With PBEsol+U, we obtain for Ti4N4SO [Cm] (remark: doubtful: it includes the strain energy of another functional's geometry) a ΔH_mix relative to Ti2N2O (Cmc21) and Ti2N2S (Cmc21) of 0.398 meV per atom.